With r2SCAN meta-GGA, we obtain for CrCo3Si4 (space group #146) (remark: doubtful: it includes the strain energy of another functional's geometry) a ΔHf of -0.4 eV atom⁻¹. Calculations on Y2CH2 (space group I-4m2) with DFT (PBEsol) yield a ΔHf of -0.2 eV atom⁻¹. Calculations on Hf2GeO6 (space group #71) with r2SCAN meta-GGA (remark: doubtful: it includes the strain energy of another functional's geometry) yield a ΔHf of -2.9 eV atom⁻¹. Calculations on Ti2PdCu (space group #25) with MACE-MPA-0 (machine-learned potential) yield a ΔHf of -0.3 eV atom⁻¹. With PBE+D3, we obtain for CsCuSnN2 (space group #115) (remark: doubtful: it includes the strain energy of another functional's geometry) a ΔHf of 0.5 eV atom⁻¹. Calculations on HgCd2S3 (space group #186) with PBE+D3 yield a ΔHf of -0.7 eV atom⁻¹. Calculations on RuCo2NiSi8 (space group #8) with PET-OMat-S (machine-learned potential) yield a ΔHf of -0.4 eV atom⁻¹. Calculations on AuAg9InSb (space group #6) with vdW-DF-cx yield a ΔHf of 0.0 eV atom⁻¹. Calculations on TiTaN2 (space group #123) with PET-OMAD-S (machine-learned potential) yield a ΔHf of -1.6 eV atom⁻¹. With PBE+U, we obtain for Li5Cu2Ni5O12 (space group #5) a ΔHf of -1.4 eV atom⁻¹. With PBE+U, we obtain for AgPdVF6 (space group P31c) a ΔHf of -2.1 eV atom⁻¹. Calculations on CoNi2B3 (space group #63) with DFT (PBE) yield a ΔHf of -0.3 eV atom⁻¹. Calculations on LiPt2S3 (space group #166) with DFT (PBEsol) yield a ΔHf of -0.6 eV atom⁻¹. With PBE+U, we obtain for Ba3CrTaO7 (space group I4mm) a ΔHf of -3.1 eV atom⁻¹. With PBE+U, we obtain for Ca2Cu2CrO5 (space group Cmmm) a ΔHf of -2.1 eV atom⁻¹. Calculations on ZrSn2 (space group #70) with PET-OMAD-S (machine-learned potential) yield a ΔHf of -0.5 eV atom⁻¹.